First-principles data

[r²SCAN] strontium calcium fluoride (Sr2CaF6) in I4/mmm, #139: shear elastic modulus = 37 GPa, E = 95 GPa
[r²SCAN] Sr3PtHfSnO9 in P21/c: net magnetic moment μ = 0.00 Bohr magnetons per atom
[r²SCAN] MoMn7Sb4 in P4mm: mass per unit volume = 7.20 g/cm3, energy relative to the most stable decomposition products = 77 meV atom⁻¹, E_coh per atom = 3.29 eV per atom, total density of states (TDOS) at EF = 0.53 per eV per atom
[HSE] calcium molybdenum sulfide (CaMo3S4) in P-1, #2: calculated min. direct gap = 1.97 eV, bandgap calculated with spin–orbit coupling (SOC) = 1.92 eV
[r²SCAN] CaPrPd6 in P4/mmm: K0 = 116 GPa
[r2SCAN+rVV10] copper scandium indium sulfide (CuSc2InS4) in P2/m, #10: net magnetic moment μ = 0.00 Bohr magnetons per atom
[r²SCAN] lanthanum yttrium oxide (La4Y2O9) in C2/m, #12, no spin: mass per unit volume = 6.30 g/cm3, E_coh per atom = 7.00 eV per atom
[r²SCAN] scandium nickel platinum silicide (Sc6Ni12Pt4Si7) in F-43m, #216: calculated bandgap = 0.00 eV
[r2SCAN+rVV10] Cs2Mg15H32 in C2/m: net magnetic moment μ = 0.00 Bohr magnetons per atom
[r²SCAN] CsYSc2Te4 in R3m: volume = 32.3 Å³/atom
[HSE] Bi6MgO4(PO4)4 in P-1, #2: volume = 13.7 Å³/atom
[the study of doping limits (r2SCAN+rVV10, against HSE06's band edges)] copper aluminum iodide (CuAlI4) in P-42c, #112: VBM-referenced Fermi energy at the hole-doping limit = -0.07 eV, n-type Fermi-level limit below EC = 2.33 eV
[r²SCAN] cobalt iridium germanide (CoIrGe2) in P21/m, #11, (011) facet, slab: large: r²SCAN ΔE_ads(H) = -0.57 eV, r²SCAN ΔE_ads(S) = -1.15 eV, r2SCAN adsorption energy of H relative to that of S = 0.58 eV
[r²SCAN] Zn4PtO5 in P42/mmc: K0 = 160 GPa
[r2SCAN+rVV10] Ca4Be3(SeO4)F12 in P-4m2, #115: mass per unit volume = 3.14 g/cm3, E_coh per atom = 5.30 eV per atom
[HSE06+D3] AgIn3P2Se2 in P-4m2, #115: heat of formation = -0.38 eV per atom
[r²SCAN] lithium calcium magnesium fluoride (LiCa7Mg16F48) in C2, #5 (remark: the magnetic order is undecided): maximum local magnetic moment = 0.47 Bohr magnetons, magnetization = 0.01 T, energetic preference for ferromagnetism over the lowest-lying alternative ordering = 0.0 meV per magnetic atom
[HSE] SrZnAsF in R-3m, #166: calculated bandgap = 1.66 eV
[HSE] Sc2GeO5 in Pnnm, #58: heat of formation = -2.99 eV per atom
[r²SCAN] Hf4TlC2Bi3 in R-3m, #166: net magnetic moment μ = 0.00 Bohr magnetons per atom
[r2SCAN+rVV10] spinel Ag2MoO4: K0 = 92 GPa
[the study of a defect (r2SCAN, against HSE06's band edges)] aluminum tantalum oxide (AlTaO4) in C2/m, #12, Vac_O defect: O vacancy formation energy under O-poor conditions with the Fermi level at mid-gap = 0.52 eV
[r²SCAN] intermetallic Y5Ni2Bi(105) surface in I4/mcm, #140, no spin: surface energy σ = 0.99 J/m2
[HSE] tantalum vanadium rhenium oxide (Ta4V2Re4O29) in R32, #155: calculated bandgap = 2.36 eV